RbAg2Br2Cl [P21/m] by r2SCAN+rVV10 -> average Bader volume per Rb atom 29.1 Å3, average Bader volume per Ag atom 20.4 Å3, average Bader volume per Br atom 35.1 Å3, average Bader volume per Cl atom 31.8 Å3
defect chalcopyrite MnGa2S4 by DFT (r2SCAN) -> average Bader volume per Mn atom 14.1 Å3, average Bader volume per Ga atom 12.5 Å3, average Bader volume per S atom 28.5 Å3
Cs2CoFeSe4 [Fddd] by r2SCAN+rVV10 -> average Bader volume per Cs atom 38.1 Å3, average Bader volume per Co atom 13.1 Å3, average Bader volume per Fe atom 12.7 Å3, average Bader volume per Se atom 37.3 Å3
Ca3Zn8Ga [R3m] by DFT (r2SCAN) -> average Bader volume per Ca atom 14.0 Å3, average Bader volume per Zn atom 19.8 Å3, average Bader volume per Ga atom 23.3 Å3
Sr2Pd4GeBi3 [P-4m2] by DFT (r2SCAN) -> average Bader volume per Sr atom 20.2 Å3, average Bader volume per Pd atom 23.4 Å3, average Bader volume per Ge atom 22.6 Å3, average Bader volume per Bi atom 28.3 Å3
Sr2InGe [Amm2] by DFT (r2SCAN) -> average Bader volume per Sr atom 22.7 Å3, average Bader volume per In atom 42.5 Å3, average Bader volume per Ge atom 42.0 Å3
Ba3WN4 [Pnma] by DFT (r2SCAN) -> average Bader volume per Ba atom 24.9 Å3, average Bader volume per W atom 12.4 Å3, average Bader volume per N atom 18.0 Å3
Y2Pd4AlSi3 [P-4m2] by DFT (r2SCAN) -> average Bader volume per Y atom 15.3 Å3, average Bader volume per Pd atom 22.0 Å3, average Bader volume per Al atom 7.7 Å3, average Bader volume per Si atom 15.6 Å3
Hf4Zr3N8 [C2/m] by DFT (r2SCAN) -> average Bader volume per Hf atom 10.8 Å3, average Bader volume per Zr atom 11.3 Å3, average Bader volume per N atom 13.6 Å3
C6H18FeHgN4Sb2Se5 [P-1] by r2SCAN+rVV10 -> average Bader volume per N atom 11.9 Å3, average Bader volume per H atom 5.4 Å3, average Bader volume per Hg atom 25.5 Å3, average Bader volume per Fe atom 12.3 Å3, average Bader volume per Sb atom 27.3 Å3, average Bader volume per C atom 7.6 Å3
SrAsP2 [C2/m] by DFT (r2SCAN) -> average Bader volume per Sr atom 19.2 Å3, average Bader volume per As atom 22.4 Å3, average Bader volume per P atom 25.9 Å3
CsLiHfSe3 [P21/m] by r2SCAN+rVV10 -> average Bader volume per Cs atom 37.2 Å3, average Bader volume per Li atom 3.5 Å3, average Bader volume per Hf atom 13.4 Å3, average Bader volume per Se atom 36.9 Å3
Y2IrB10 [Pbam] by DFT (r2SCAN) -> average Bader volume per Y atom 14.1 Å3, average Bader volume per Ir atom 18.4 Å3, average Bader volume per B atom 8.7 Å3
CeCmBr6 [Amm2] by r2SCAN+rVV10 -> average Bader volume per Ce atom 20.1 Å3, mean Bader volume per curium atom 19.6 Å3, average Bader volume per Br atom 33.1 Å3
SmCo3Ga2 [P6/mmm] by DFT (r2SCAN) -> average Bader volume per Sm atom 17.7 Å3, average Bader volume per Co atom 14.1 Å3, average Bader volume per Ga atom 15.3 Å3
Y4NiRh [C2/c] by DFT (r2SCAN) -> average Bader volume per Y atom 20.9 Å3, average Bader volume per Ni atom 27.8 Å3, average Bader volume per Rh atom 38.3 Å3